{"formula": "monoclinic HfO2", "case": "osmium replacing hafnium, total spin moment of 2 μB in the +2 charge state and 3 μB in the +1 charge state", "xc": "r2SCAN", "remark": "a lower electronic state was found; the carrier changes its orbital on the way; from an extrapolated curve; such barriers missed their lab check, and real ones can be far lower", "ΔEb for electron capture, q = +2 (classical, from potential energy curves along the configuration coordinate) [eV]": 1.39}